Simulation summary

When an O atom (bonded to 1 In and 2 Zn; 3.02 Å from the defect) at interstitial H (charge -1; as H on metal; nearest metals Zn at 1.7 Å, In at 2.0 Å, Zn at 3.0 Å, In at 3.0 Å and Zn at 3.5 Å) in amorphous 2:1:3 indium-gallium-zinc oxide is calculated with LAK on r2SCAN geometries (remark: such values missed their lab check; a learned potential made the glass; usually not the lowest form at this charge), the ¹⁷O QCC (C_Q) is 3.23 MHz.

We ran harmonic transition-state theory on optB88-vdW//rev-vdW-DF2 on the reaction TiCpCl* → TiCl* + (Cp)* on Si-terminated C49-TiSi2(021) (axes a < c < b) (remark: the same calculation in rev-vdW-DF2 missed its lab check on barriers; the barrier may be far too high, as the path may not begin at the reactant's lowest pose; DFT didn't follow the whole path) and found that its 300 °C reverse rate constant per site at unit coverages, log10(k/s⁻¹) is 9.4.

When C2/m β-Ga₂O₃ with 1.67% Sn substitution on the Ga sublattice (6.3×10²⁰ dopants/cm³) (periodic supercell, dopant charge state q = 0, site next to 6 O, undoped r2SCAN cell parameters, site point group m, SOC not included) is calculated with r²SCAN (remark: not checked against measurements), the Fermi level position above the conduction band edge of the undoped host in the rigid-band approximation (RBA) at the same electron count is 0.838 eV and the Fermi-level DOS of the undoped crystal in the rigid-band approximation (RBA) at the same electron density n is 1.4e+21 per eV per cm³.

We ran DD-r2SCAN on Zn on Si's site in α-quartz SiO2 (P3221) (in its lowest form at each charge) (remark: not checked against measurements) and found that its defect relaxation volume in charge state -2 at E_F = E_VBM is 12.2 Å^3, its Ω_rel for q = -2 with E_F at the conduction-band minimum is -29.2 Å^3, its ∂E^f/∂ε_biax, (001) plane, tensile ε > 0, q = -2, E_F = VBM is -69 meV/%, its lowest slope of formation energy vs. tensile strain among defect orientations, uniaxial stress along [100], charge -2, Fermi level at the valence band maximum is -43 meV/% and its formation energy change per unit tensile strain under [100] uniaxial stress, highest value over orientations, q = -2, E_F at the valence band maximum is -3 meV/%.

We ran r2SCAN+rVV10 on a surface Si atom (bonded to 4 Ni and Si, and to Cl of the adsorbate; 0.1 Å above the adsorbate-free surface's top heavy atom) beside reacted SiH2Cl2 (split into ClH2Si (on Ni and Si) and Cl (on Si)) on bare NiSi(010), in the setting Pnma, whose b is the shortest axis (coverage 0.89 per nm²) (remark: the thin slab distorts; the surface is metastable, as it has a lower form; other products may be lower) and found that its shortest Si-Ni bond distance is 2.26 Å, its d_max(Si–Ni) is 2.44 Å, its silicon–silicon bond length is 2.48 Å and its Si(surface)-Cl(adsorbate) bond distance is 2.11 Å.

When gaseous InHMe⁺ (singlet, cation of: hydrido(methyl)indium) is calculated with ωB97X-D3(BJ), the zero-point energy is 1.157 eV, the harmonic wavenumber of the lowest-frequency vibration is 436 1/cm and the highest ν_harm is 3184 1/cm.

We ran ωB97M-V//ωB97X-D3(BJ) on the gas-phase dissociation InMe(OH2) → InMe + H2O (remark: not checked against measurements) and found that its bond strength (BDE, 0 K) is 0.23 eV.

When the reaction MoOCl4 → MoOCl3* + Cl* at a full inhibitor layer of butanal (bound by butanal → C4H7O* + ½ H2; 4.0 per nm²) on bare tungsten(110) (at a gas pressure of 10 Pa, in a 1.48 nm² simulation cell) is calculated with transition-state theory on optB88-vdW//r2SCAN+rVV10 (remark: not checked against measurements; a product has no bond to the surface, and might desorb; from a constrained structure, not a true saddle; the adsorbed precursor is ionized, so this holds only at about one per cell; the inhibitors move aside, over an unknown barrier; the product can fall back, so it assumes a further step that takes 1 s; the top may be a constrained point on the way into the layer; with estimated vibrations), the log10 of the net rate per site in s⁻¹ at 250 °C, for this reaction in the absence of competing ones is 0.9, the log10 of the net rate per site in s⁻¹ at 400 °C, for this reaction in the absence of competing ones is -2.4 and the log10 of the net rate per site in s⁻¹ at 550 °C, for this reaction in the absence of competing ones is -4.5.

We ran HSE06 on r2SCAN+rVV10 geometries on a (0001) slab in vacuum with 4 cation layers cleaved from bulk wurtzite AlN (space group P6_3mc) ((2×2) surface cell of 33 Å², F⁻ added to the positive face and H⁺ to the negative face, 3 of each) (remark: not checked against measurements; rough, as the bare film leaves this phase) and found that its reaction energy relative to the bare film per pair of charges added to the surfaces, with uptake of HF (negative if favorable) is -3.120 eV.

When an extra Mo atom in amorphous SiBCN with 8% H (Fermi level at mid-gap) is calculated with r2SCAN+rVV10 on r2SCAN geometries (remark: not checked against measurements; the glass is a bond-switching model; no lower charge was tried; the guest binds to a flaw of the glass in some cells), the lowest-energy charge state is 0.00 e.

When a Cl atom (bonded to Nb; Cl-Nb 2.26 Å) of intact adsorbed NbCl5 on Si(100)-(2×1), with one H on each dimer atom (coverage 0.85 per nm²) is calculated with r2SCAN ΔSCF on r2SCAN+rVV10 geometries (remark: not checked against measurements), the initial-state part of the Cl 2p3/2 shift (relative to Cl bonded to Nb in gaseous NbCl5, 2.27 Å from its heavy neighbour) is -0.26 eV.

We ran r²SCAN on an O atom (neighbours Zn at 2.07 Å (which has 4 O), In at 2.09 Å (4 O), In at 2.13 Å (5 O), In at 2.64 Å (5 O); 2.39 Å from the defect) at an O vacancy (charge +1; the missing O was bonded to 2 In and 1 Zn; nearest metals Zn at 1.7 Å, In at 1.8 Å, In at 2.3 Å, In at 3.3 Å and Zn at 3.6 Å) in amorphous indium-zinc oxide (1:2 In:Zn) (remark: not checked against measurements; a learned potential made the glass; this form is never the stable one in HSE06) and found that its isotropic component of the ¹⁷O hyperfine tensor is -41.2 MHz, its ¹⁷O hyperfine coupling A_xx (smallest-magnitude principal value) is -31.5 MHz, its ¹⁷O HFC tensor principal value of intermediate magnitude is -32.3 MHz and its principal value of A(¹⁷O) with the largest magnitude is -59.8 MHz.

We ran RPBE ΔSCF on r2SCAN+rVV10 geometries on an N atom (bonded to C and N, and to Ti of the surface) of intact adsorbed 1,2,4-triazole on bare TiN(100) (coverage 0.86 per nm²) (remark: not checked against measurements) and found that its core-level N 1s binding-energy shift (relative to N bonded to C and N in gaseous triazole, after adding the adsorbate-free surface's work function) is -2.78 eV.

We ran HSE06 on Ru in an interstitial position in rhombohedral GeTe (remark: a lower state may be missing; a charge may not be stable; this method missed its lab check on levels) and found that its emission linewidth at 300 K for hole capture by the -1 charge state is 0.21 eV.

When the neutral complex [VO(C₆H₅O₂)(OH)₂] in water (tetrahedral, singlet, ligand bound by 1 phenolic O, protonated at phenolic O; ligand, in any protonation state: catecholate) is calculated with ωB97M-V/SMD//B3LYP-D4 with 12 explicit outer waters, the net intrinsic atomic orbital charge of the outer-sphere water molecules is 0.17 e.

When the aqueous cleavage of the Si-Si bond of Si(SiH3)2(OH)-SiH3 (a cluster model of silicon) by water (helped by ethylenediamine) (3 further explicit waters, etchant at 1 mol/L, associative path) is calculated with r2SCAN-D4/SMD//B3LYP-D4 (remark: this method missed its lab check), the product-complex free energy at 25 °C, referenced to the free reactants is -81.3 kJ/mol.